* SrAu2SnSe4 [I222]: GGA-PBEsol (remark: doubtful) average electron effective mass 0.37 m_e
* scheelite-type strontium molybdate [I4_1/a]: DFT-LDA average electron effective mass 2.38 m_e
* Ba2HfS2Se2 [I4/mmm]: TASK (remark: doubtful) average electron effective mass 0.30 m_e
* Cd4O2SeS [I-4]: r²SCAN average electron effective mass 0.08 m_e
* CsTiTeSe [Cc]: r²SCAN+rVV10 (remark: doubtful) average electron effective mass 1.81 m_e
* Ca2AsH [P4/nmm]: r²SCAN average electron effective mass 0.58 m_e
* MgSb2F8 [C2/m]: PBEsol+D3(BJ) average electron effective mass 1.24 m_e
* Zn2SiO4 [I-42m]: BEEF-vdW average electron effective mass 0.36 m_e
* Pb5SSe2Te2 [C2/m]: optPBE-vdW (remark: doubtful) average electron effective mass 0.16 m_e
* Mg2BrI3 [Pm], isolated sheet, layer count 1: DFT-LDA (remark: doubtful) average electron effective mass 0.40 m_e
* Sc2CuAgO4 [C2/m]: DFT-LDA average electron effective mass 0.65 m_e
* KGaH2 [Cmcm]: HISS average electron effective mass 0.16 m_e
* InRhF6 [C2/m]: rVV10 (remark: doubtful) average electron effective mass 2.06 m_e
* WMo2S5Te [Cm], isolated sheet, layer count 1: HSE06+D3(BJ) average electron effective mass 0.43 m_e
* Ga2BAs2Sb [Imm2]: r²SCAN average electron effective mass 0.18 m_e
* silicon monoselenide [Cmc2_1]: vdW-DF-cx average electron effective mass 0.47 m_e